Computed values

- gas-phase dissociative electron attachment e⁻ + TeCl(OEt) → TeCl⁻ + OEt: ωB97M-V//ωB97X-D3(BJ) (remark: not checked against measurements; a structure keeps a stray imaginary mode) thermochemical threshold energy at 0 K -0.16 eV
- HF-aided reaction of Si(NH2)2(OH)-NHSiH3 (SiN cluster model) with liquid water to break the Si-N bond, 3 further explicit waters, etchant at 1 mol/L, associative path: ωB97M-V/C-PCM//B3LYP-D4 (remark: this method missed its lab check) Gibbs energy of the reactant complex relative to the separated reactants (25 °C) 9.4 kJ/mol, Gibbs energy of the first transition state relative to the separated reactants (Si-O forms, 25 °C) 22.7 kJ/mol, Gibbs energy of the first intermediate relative to the separated reactants (adduct, 25 °C) 9.1 kJ/mol, Gibbs energy of the second intermediate relative to the separated reactants (adduct, 25 °C) -1.0 kJ/mol, Gibbs energy of the third transition state relative to the separated reactants (2 H transfers, 25 °C) 29.4 kJ/mol, Gibbs energy of the third intermediate relative to the separated reactants (adduct, 25 °C) -20.5 kJ/mol